{"formula": "a-InGaZnO4 at a low density of 5.53 g/cm³", "case": "O atom (bonded to 2 In, 1 Ga and 1 Zn at 1.87 to 2.53 Å), quenched structure 4, no defects", "xc": "LAK on r2SCAN geometries", "remark": "such values missed their lab check; a learned potential made the glass", "quadrupole coupling C_Q of ¹⁷O [MHz]": 3.55}